| Crystal | Symmetry | Case | Method | Remark | Average nearest-neighbor outward relaxation at the defect site [Å] | Maximum host-atom displacement [Å] |
|---|---|---|---|---|---|---|
| cubic Ir₇W | Fm3̄m, No. 225 | neutral W-on-Ir antisite (W_{Ir}) (next to 12 Ir), 32-atom simulation cell | DFT-r2SCAN | - | -0.013 | 0.013 |
| tetragonal NiPd₂Sc | P4/mmm, No. 123 | neutral vacant Sc site (Va_{Sc}), 32-atom simulation cell | DFT-PBEsol | - | -0.055 | 0.076 |
| La6IrCoPt2 | R3 | neutral La-on-Pt antisite (next to 1 Ir and 6 La), 30-atom cell | DFT-r2SCAN | - | 0.333 | 0.753 |
| monoclinic Zr₃Hf₂C₂N₃ | Cm, No. 8 | neutral vacant N site (Va_{N}) (site 3 of 3), 30-atom simulation cell | DFT-r2SCAN | - | 0.063 | 0.093 |
| trigonal NbTaHf | P3m1, No. 156 | neutral vacant Nb site (Va_{Nb}), 27-atom simulation cell | DFT-r2SCAN | - | -0.038 | 0.341 |
| orthorhombic VTaB₃ | Cmcm, No. 63 | neutral B-on-vanadium antisite (B_{V}), 50-atom simulation cell | DFT-r2SCAN | - | 0.024 | 0.189 |
| hexagonal WNbTiN₃ | P6̄, No. 174 | neutral vacant Nb site (Va_{Nb}), 36-atom simulation cell | DFT-r2SCAN | - | 0.089 | 0.166 |
| monoclinic MoS₂Cl₃ | P2₁/c, No. 14 | neutral vacant Cl site (Va_{Cl}) (site 2 of 3), 24-atom simulation cell | r2SCAN+D3(BJ) | - | 0.284 | 0.297 |
| K2NaSbO4 | I-4 | neutral K vacancy (site 2 of 2), 32-atom cell | DFT-r2SCAN | - | 0.121 | 0.470 |
| SrIr2In9 | P6/mmm | neutral In vacancy (10-fold site), 36-atom cell | DFT-r2SCAN | - | -0.124 | 0.383 |
| cubic Al₇Cu | Fm3̄m, No. 225 | neutral Cu-on-Al antisite (Cu_{Al}) (next to 10 Al and 2 Cu), 64-atom simulation cell | DFT-r2SCAN | - | -0.035 | 0.062 |
| monoclinic MoTa₄Se₁₀ | Cm, No. 8 | neutral vacant Ta site (Va_{Ta}) (site 1 of 4), 45-atom simulation cell | r2SCAN+D3(BJ) | - | -0.029 | 0.060 |
| tetragonal TlMgCsF₄ | I4mm, No. 107 | neutral vacant F site (Va_{F}) (2-fold site), 35-atom simulation cell | DFT-r2SCAN | - | 0.201 | 0.201 |
| monoclinic Cu₉ScMg₂ | C2/m, No. 12 | neutral vacant Cu site (Va_{Cu}) (site 3 of 3), 36-atom simulation cell | DFT-r2SCAN | - | -0.050 | 0.087 |
| cubic InMnV₆ | Pm3̄, No. 200 | neutral vacant Mn site (Va_{Mn}), 32-atom simulation cell | DFT-r2SCAN | - | 0.106 | 0.129 |
| PtNi3Al4 | I4/mmm | neutral Pt vacancy, 32-atom cell | DFT-r2SCAN | - | -0.075 | 0.172 |
| alpha-CaB₂H₈ | Fddd, No. 70 | neutral vacant H site (Va_{H}) (site 1 of 2), 44-atom simulation cell | DFT-HSE06 | - | 0.010 | 1.544 |
| trigonal IrMn₈Nb₃ | P3m1, No. 156 | neutral vacant Mn site (Va_{Mn}) (site 2 of 4), 36-atom simulation cell | DFT-r2SCAN | doubtful | -0.111 | 0.118 |
| orthorhombic Ag₅Pt₇ | Pmm2, No. 25 | neutral vacant Pt site (Va_{Pt}) (site 2 of 5), 36-atom simulation cell | DFT-r2SCAN | - | -0.048 | 0.093 |
| rhombohedral CoRuMo₂Ta₄ | R3̄m, No. 166 | neutral vacant Ta site (Va_{Ta}) (next to 1 Co, 4 Mo and 3 Ru), 32-atom simulation cell | DFT-r2SCAN | - | 0.018 | 0.086 |
| Au4In3SnSb4 | Cm | neutral Sn-on-Sb antisite (site 2 of 4), 36-atom cell | DFT-r2SCAN | - | 0.000 | 0.097 |
| rhombohedral Ga₂Pd₄ScMg | R3̄m, No. 166 | neutral vacant Sc site (Va_{Sc}), 32-atom simulation cell | DFT-r2SCAN | - | -0.096 | 0.101 |
| orthorhombic WNb₂TaSe₈ | Pmm2, No. 25 | neutral W-on-Ta antisite (W_{Ta}), 48-atom simulation cell | r2SCAN+D3(BJ) | - | -0.019 | 0.135 |
| trigonal ordered Ga₀.₂₅Al₀.₇₅P₀.₂₅As₀.₇₅ | P3m1, No. 156 | neutral As-on-Ga antisite (As_{Ga}), 32-atom simulation cell | DFT-r2SCAN | - | 0.129 | 0.172 |